Computed values

Crystal  Space group  System  Functional  Result
Ti4MoC5  R-3m  -  r2SCAN  share of sunlight that a flat surface absorbs 48 %; plasmonic quality −ε1/ε2 at 450 nm 0.00; reflectance at 450 nm 47 %; contrast of the reflectance between polarisations at 450 nm 3 points
CaN2  I4/mmm  -  r2SCAN+rVV10  share of sunlight that a flat surface absorbs 14 %; plasmonic quality −ε1/ε2 at 633 nm 6.96; reflectance at 633 nm 90 %
L12 Pt3Zn  -  -  r2SCAN  share of sunlight that a flat surface absorbs 31 %; plasmonic quality −ε1/ε2 at 300 nm 0.64; reflectance at 300 nm 57 %; transmittance of daylight through a film 10 nm thick 15 %
Ba2Bi3  Immm  -  r2SCAN+rVV10  share of sunlight that a flat surface absorbs 52 %; plasmonic quality −ε1/ε2 at 633 nm 0.00; reflectance at 633 nm 52 %
CaMgSi  Pnma  wavelength: 300, thickness: 10  PBEsol  share of sunlight that a flat surface absorbs 46 %; share of daylight that a film 10 nm thick passes 14 %; width of the hyperbolic range of photon energy 0.00 eV
LuOs2Ge2  I4/mmm  -  r2SCAN  share of sunlight that a flat surface absorbs 50 %; plasmonic quality −ε1/ε2 at 633 nm 0.00; reflectance at 633 nm 37 %; transmittance of daylight through a film 10 nm thick 42 %; contrast of the reflectance between polarisations at 633 nm 7 points; ratio of the second-greatest to the greatest of the three principal plasma energies 0.78
CaPdCd  Pnma  -  r2SCAN  share of sunlight that a flat surface absorbs 33 %; plasmonic quality −ε1/ε2 at 633 nm 0.79; reflectance at 633 nm 67 %; transmittance of daylight through a film 10 nm thick 37 %
LiCaTl  Pnma  -  r2SCAN  share of sunlight that a flat surface absorbs 33 %; plasmonic quality −ε1/ε2 at 350 nm 0.32; reflectance at 350 nm 37 %; transmittance of daylight through a film 10 nm thick 36 %; contrast of the reflectance between polarisations at 350 nm 13 points
MgPd2Sn2  P-4m2  -  r2SCAN  share of sunlight that a flat surface absorbs 20 %; plasmonic quality −ε1/ε2 at 555 nm 2.49; reflectance at 555 nm 84 %; transmittance of daylight through a film 10 nm thick 46 %; contrast of the reflectance between polarisations at 555 nm 4 points
TaSeS  P3m1  -  r2SCAN  share of sunlight that a flat surface absorbs 54 %; plasmonic quality −ε1/ε2 at 633 nm 0.33; reflectance at 633 nm 50 %; transmittance of daylight through a film 10 nm thick 66 %
ThGa2  I4_1/amd  -  r2SCAN+rVV10  share of sunlight that a flat surface absorbs 44 %; plasmonic quality −ε1/ε2 at 555 nm 0.00; reflectance at 555 nm 55 %; transmittance of daylight through a film 10 nm thick 19 %; contrast of the reflectance between polarisations at 555 nm 3 points; ratio of the second-greatest to the greatest of the three principal plasma energies 1
Hf2Zr2CN3  R-3m  -  r2SCAN  share of sunlight that a flat surface absorbs 23 %; plasmonic quality −ε1/ε2 at 800 nm 6.10; reflectance at 800 nm 94 %; transmittance of daylight through a film 10 nm thick 76 %; contrast of the reflectance between polarisations at 800 nm 3 points; ratio of the second-greatest to the greatest of the three principal plasma energies 1
AgO  C2/c  -  r2SCAN+rVV10  share of sunlight that a flat surface absorbs 54 %; plasmonic quality −ε1/ε2 at 633 nm 0.00; reflectance at 633 nm 40 %; contrast of the reflectance between polarisations at 633 nm 39 points
CaMgIn6  P4/mmm  -  r2SCAN  share of sunlight that a flat surface absorbs 15 %; plasmonic quality −ε1/ε2 at 532 nm 2.47; reflectance at 532 nm 86 %; transmittance of daylight through a film 10 nm thick 19 %; contrast of the reflectance between polarisations at 532 nm 0 points
ScTiIr5P2  P4/mmm  -  r2SCAN  share of sunlight that a flat surface absorbs 44 %; plasmonic quality −ε1/ε2 at 450 nm 0.00; reflectance at 450 nm 60 %; contrast of the reflectance between polarisations at 450 nm 1 points
Sr2GaSiC6  P-6m2  -  r2SCAN  share of sunlight that a flat surface absorbs 50 %; plasmonic quality −ε1/ε2 at 633 nm 0.10; reflectance at 633 nm 36 %; transmittance of daylight through a film 10 nm thick 54 %; contrast of the reflectance between polarisations at 633 nm 21 points
SrPt2Si2  I4/mmm  -  r2SCAN  share of sunlight that a flat surface absorbs 36 %; plasmonic quality −ε1/ε2 at 800 nm 1.38; reflectance at 800 nm 76 %; transmittance of daylight through a film 10 nm thick 48 %; contrast of the reflectance between polarisations at 800 nm 0 points; ratio of the second-greatest to the greatest of the three principal plasma energies 1
CaGaGe  P-6m2  -  r2SCAN  share of sunlight that a flat surface absorbs 51 %; plasmonic quality −ε1/ε2 at 555 nm 0.00; reflectance at 555 nm 32 %; transmittance of daylight through a film 10 nm thick 38 %; contrast of the reflectance between polarisations at 555 nm 15 points
MgPtSi  Pnma  -  r2SCAN  share of sunlight that a flat surface absorbs 36 %; plasmonic quality −ε1/ε2 at 633 nm 0.60; reflectance at 633 nm 66 %; transmittance of daylight through a film 10 nm thick 32 %; contrast of the reflectance between polarisations at 633 nm 11 points; ratio of the second-greatest to the greatest of the three principal plasma energies 0.94
CsRu2Sb2  I4/mmm  -  r2SCAN  share of sunlight that a flat surface absorbs 58 %; plasmonic quality −ε1/ε2 at 633 nm 0.00; reflectance at 633 nm 43 %; transmittance of daylight through a film 10 nm thick 27 %; contrast of the reflectance between polarisations at 633 nm 1 points; ratio of the second-greatest to the greatest of the three principal plasma energies 1
ScVPt6  Fm-3m  -  r2SCAN  share of sunlight that a flat surface absorbs 39 %; plasmonic quality −ε1/ε2 at 633 nm 0.00; reflectance at 633 nm 57 %; transmittance of daylight through a film 10 nm thick 13 %
Y4HgTe3  Pm-3m  -  r2SCAN+rVV10  share of sunlight that a flat surface absorbs 53 %; plasmonic quality −ε1/ε2 at 800 nm 0.54
L12 ZrAl3  Pm-3m  -  r2SCAN  share of sunlight that a flat surface absorbs 37 %; plasmonic quality −ε1/ε2 at 633 nm 0.01; reflectance at 633 nm 46 %
Ni2In-type Cu2In  -  -  r2SCAN+rVV10  share of sunlight that a flat surface absorbs 30 %; plasmonic quality −ε1/ε2 at 633 nm 0.09; reflectance at 633 nm 63 %
YNiSi2  Cmcm  -  r2SCAN  share of sunlight that a flat surface absorbs 46 %; plasmonic quality −ε1/ε2 at 633 nm 0.00; reflectance at 633 nm 48 %
NaSc4Se5  Immm  -  r2SCAN+rVV10  share of sunlight that a flat surface absorbs 56 %; plasmonic quality −ε1/ε2 at 633 nm 0.00; reflectance at 633 nm 21 %; transmittance of daylight through a film 200 nm thick 10 %; contrast of the reflectance between polarisations at 633 nm 22 points
Ti3SiC2 MAX phase  -  -  r2SCAN  share of sunlight that a flat surface absorbs 46 %; plasmonic quality −ε1/ε2 at 633 nm 0.00; reflectance at 633 nm 52 %; transmittance of daylight through a film 10 nm thick 22 %; contrast of the reflectance between polarisations at 633 nm 1 points
MgHgPb  F-43m  -  r2SCAN  share of sunlight that a flat surface absorbs 35 %; plasmonic quality −ε1/ε2 at 532 nm 1.05; reflectance at 532 nm 76 %; transmittance of daylight through a film 10 nm thick 13 %; contrast of the reflectance between polarisations at 532 nm 0 points; ratio of the second-greatest to the greatest of the three principal plasma energies 1
Sc2In6SnC  R-3m  -  r2SCAN  share of sunlight that a flat surface absorbs 18 %; plasmonic quality −ε1/ε2 at 532 nm 1.99; reflectance at 532 nm 85 %; transmittance of daylight through a film 10 nm thick 12 %; contrast of the reflectance between polarisations at 532 nm 4 points
CsIn2C4  Pmma  -  r2SCAN+rVV10  share of sunlight that a flat surface absorbs 38 %; plasmonic quality −ε1/ε2 at 633 nm 0.23; reflectance at 633 nm 66 %; transmittance of daylight through a film 10 nm thick 43 %; contrast of the reflectance between polarisations at 633 nm 33 points; ratio of the second-greatest to the greatest of the three principal plasma energies 0.98
SrCa7Pd2  P4mm  -  r2SCAN  share of sunlight that a flat surface absorbs 28 %; plasmonic quality −ε1/ε2 at 633 nm 1.88; reflectance at 633 nm 76 %; transmittance of daylight through a film 10 nm thick 62 %; contrast of the reflectance between polarisations at 633 nm 0 points; mean ε2 of the transitions between bands from 800 to 2500 nm 37.4
InNbS2  P-6m2  -  r2SCAN+rVV10  share of sunlight that a flat surface absorbs 52 %; plasmonic quality −ε1/ε2 at 633 nm 0.00; reflectance at 633 nm 37 %; transmittance of daylight through a film 10 nm thick 38 %; contrast of the reflectance between polarisations at 633 nm 1 points; ratio of the second-greatest to the greatest of the three principal plasma energies 1